Computed values

HSE06 hybrid DFT run on stannite Cu₂HgSiTe₄, Cd incorporated on the Cu sublattice, on 1 of 8 sublattice sites finished: calculated largest energy gap near the Fermi level = 0.662 eV, calculated E_LUMO − E_HOMO = 0.000 eV
LAK run on Ga₂Al₅P₅As₂ (#8) (remark: doubtful: it includes the strain energy of another functional's geometry) finished: formation energy from the elements = -0.66 eV/atom
vdW-DF-C09 run on Ti₃InN (#65), neutral native N interstitial, periodic cell with 30 atoms finished: DOS within ~0.4 eV of EF = 0.662 states/eV per atom
r2SCAN meta-GGA run on Cs₂ThI₆ (#225) finished: formation energy from the elements = -1.82 eV/atom
rMS-RPBEl run on orthorhombic GeSe, S incorporated on the Se sublattice, on 1 of 16 sublattice sites (remark: doubtful: it includes the strain energy of another functional's geometry) finished: substitutional energy = -0.01 eV
r²SCAN+D3(BJ)-ATM+SOC run on SrPdP(112̄0) surface (#187), slab thickness = 6.1 Å finished: work function Φ = 3.32 eV
HSE06 hybrid DFT run on ScAl5N6 (P31m), (10-10) surface, 14.3 Å film finished: EA = 2.37 eV
HSE06 hybrid DFT run on RbCoBiCl₆(112̄0) surface (#149), slab thickness = 13.4 Å finished: calculated energy band gap = 4.01 eV
r²SCAN+SOC run on Ca₂Mg₃La(101) surface (#123), slab thickness = 11.1 Å finished: work function Φ = 3.06 eV
DFT (PBEsol) run on Sr₂As (#139) finished: volume per atom = 31.6 Å^3/atom
AM05 run on geikielite (MgTiO3) (R-3), Cu substituting for Ti, 1 in 14 (remark: doubtful: it includes the strain energy of another functional's geometry) finished: substitutional energy = 10.24 eV
r2SCAN meta-GGA run on rhombohedral BiFeO₃ (#161) finished: largest on-site spin moment = 3.881 μ_B [experimental value: ordered moment = 3.75 μB (R3c, for Fe)]
HSE06+D3(BJ) run on NbMo₃Se₇Te (#1), Al incorporated on the Mo sublattice (next to 5 Se and 1 Te), on 1 of 6 sublattice sites (remark: doubtful: it includes the strain energy of another functional's geometry) finished: substitutional energy = 2.89 eV
PET-OMat-S (machine-learned potential) run on MgPbSe2 (C2/m) finished: volume per atom = 25.7 Å^3/atom
DFT (PBEsol) run on Ba₂ZrPdO₆ (#225), neutral vacant Zr site, periodic cell with 40 atoms finished: net spin magnetisation per cell = 4 μ_B, largest on-site spin moment = 0.386 μ_B
r2SCAN meta-GGA run on L10 MnPd (#123), Mg incorporated on the Mn sublattice, on 1 of 16 sublattice sites finished: lattice parameter a = 2.912 Å, lattice constant c = 3.523 Å, average distance from the impurity site to the 12 nearest atoms = 2.791 Å, volume change per atom = 0.356 %